1. InN4Sc2Y (#74), mercury-on-indium substitution (HgIn), sublattice concentration 1/4: r²SCAN cell spin magnetic moment 0.995 μB, maximum site-projected spin moment 0.113 μB
2. HfMoS2Te2 (#187): HSE06 N(E) within ~0.4 eV of EF 0.391 states/eV per atom
3. W4MoGe5Si5 (P1), Al substituting for Ge (next to 2 Ge, 3 Si and 5 W), 1 in 10: HSE06 (remark: doubtful: it includes the strain energy of another functional's geometry) substitution energy E_sub -0.66 eV
4. SrTa2O6 (P-31m), (11-20) surface, 10.6 Å film: HISS theoretical direct gap Eg,dir 6.690 eV [experiment: bulk SrTa2O6 (orthorhombic, Pnma): band gap 4.4 eV]
5. trigonal Na3InCl6 (P-31c), (0001) surface, 6.2 Å film: HSE06 E_vac − E_VBM 7.78 eV
6. AlFeGe(001) slab (#129), 21.9 Å slab: rev-vdW-DF2 E_vac − EF 4.23 eV
7. Au2BaGaGe (#67), copper-on-gallium substitution (CuGa), sublattice concentration 1/6: GGA-PBEsol (remark: doubtful) substitution energy E_sub 0.96 eV
8. D019 Co3Mo, bismuth-on-cobalt substitution (BiCo), sublattice concentration 1/18: PET-OMat-S (machine-learned potential) substitution energy E_sub 3.26 eV
9. ScNbSi (P4/nmm): PBEsol+DMFT largest long-lived d-shell local moment in the paramagnetic state 0.108 μB, max. instantaneous d moment 1.722 μB, m*/m_band 1.036
10. MgSe2Zn (#33): PET-OMat-S (machine-learned potential) (remark: without LO-TO splitting) ω_max(Γ) 286 1/cm
11. RbIn5S8 (C2/m), I substituting for S (site 4 of 4), 1 in 16: HSE06 (remark: doubtful: it includes the strain energy of another functional's geometry) substitution energy E_sub 1.23 eV
12. Mo3Nb2Ta(100) slab (#51), 9.1 Å slab: HSE06 theoretical E_gap 0.00 eV
13. Ag3Au8(100) slab (#12), 8.8 Å slab: HISS N(E) within ~0.2 eV of EF 0.248 states/eV per atom
14. Ag2Ga2SSe3 (#5): r²SCAN+D3(BJ) formation energy -0.56 eV per atom
15. N5NbTi3Zr (#160), neutral vacant nitrogen site (VN) (site 2 of 5), supercell of 40 atoms: HSE06 N(E) within ~0.4 eV of EF 0.325 states/eV per atom
16. Mn2Se3 (#148): HSE06 theoretical E_gap 0.00 eV
17. AlBiO6Sr2 (#87): LDA (remark: doubtful) hole effective mass (harmonic mean over directions) 1.257 m0
18. GeSe3Ti (#148): r²SCAN magnetization M 0.06 μB/atom
19. La2Cr2C3 (C2/m), neutral H interstitial, 28-atom cell: GGA-PBEsol N(E) within ~0.4 eV of EF 0.663 states/eV per atom
20. CoIn8(10-10) slab (#189), 6.7 Å slab: r²SCAN surface energy σ 0.50 J/m²
21. Co4NbRh (#216): LDA N(E) within ~0.4 eV of EF 1.488 states/eV per atom, near-EF spin polarization -47.28 %, maximum site-projected spin moment 1.248 μB
22. LuO16Sc2Ta4Y (#5): MACE-MPA-0 (machine-learned potential) isotropic aggregate VS 2.787 km/s, ΘD (elastic) 408.3 K
23. IrRh2Zn (#119): HSE06 (remark: doubtful: the average over energy may be far from the value at the Fermi level itself, and can even change the other way) N(E) within ~0.4 eV of EF 0.519 states/eV per atom
24. In2Ir3Zr2 (#166): HSEsol N(E) within ~0.4 eV of EF 0.216 states/eV per atom
25. D022 vanadium trialuminide, gallium-on-aluminum substitution (Ga(Al)) (site 1 of 2), sublattice concentration 1/27: r²SCAN unit cell dimension a 3.742 Å, unit cell dimension c 8.247 Å, mean dopant-site bond length (CN = 12) 2.739 Å, ΔV_atom/V_atom -0.015 %
26. Ba2NiTe4O10Cl2 (P-1): HSE06 theoretical max. energy gap near EF 4.438 eV, theoretical HOMO-LUMO gap 4.438 eV, maximum site-projected spin moment 1.721 μB
27. MgScY2, thin (110)-oriented layer, thickness of about 7 Å, with substitution of the outermost Mg by Al: GGA-PBEsol mean nearest-neighbor separation 3.124 Å, geometric thickness (center to center of the outermost atoms) 4.932 Å, nearest-neighbour distance from a substitution site to the rest of the slab 3.091 Å
28. Au6LaSi2 (#123), gallium-on-silicon substitution (GaSi), sublattice concentration 1/8: HSE06 N(E) within ~0.4 eV of EF 0.289 states/eV per atom
29. C40 TaSi2 (P6422): r²SCAN unit cell dimension a 4.773 Å, unit cell dimension c 6.569 Å [experiment: a = 4.782, c = 6.569 Å (CrSi2 type, hexagonal)]
30. Ni6PtZn2(100) slab (#12), 15.1 Å slab: r²SCAN E_vac − EF 4.24 eV
31. Ti4RhAg (P4/mmm): HSE06 (remark: doubtful: it includes the strain energy of another functional's geometry) formation energy -0.40 eV per atom
32. copper(I) dicyanamide (#63), iridium-on-copper substitution (IrCu), 25% Ir doping: HSE06+D3(BJ) (remark: doubtful: the moment doesn't fit the electron count, so bands are partly filled on this k-mesh) cell spin magnetic moment 0.889 μB, maximum site-projected spin moment 0.403 μB